DFT results

| crystal | space group | system | functional | distance from Mg to its nearest atom (in the bulk) [Å] | Löwdin charge of Mg (in the bulk) [e] |
|---|---|---|---|---|---|
| Ta | Im-3m | Mg on Ta's site at the 1/2⟨111⟩ 71° mixed dislocation, Burgers vector 1/2⟨111⟩, line along ⟨111⟩, glide plane (110), one defect per 8.5 Å of line | DFT (PBEsol) | 2.88 | 1.20 |